Simulation summary

formula	space group	method	mean density of states in a window of roughly ±0.2 eV centred on E$_{F}$ [states/eV per atom]	spin polarization near E$_{F}$ [%]	maximum spin magnetic moment on a single atom [μB]
PuZn2	Fd-3m	mBEEF	1.607	50.59	5.569